crystal	space group	system	method	density of states within about 0.2 eV of the Fermi level [states/eV per atom]
AlB2-type YB2	P6/mmm	(10-11) surface, 6.8 Å film	SG4	0.449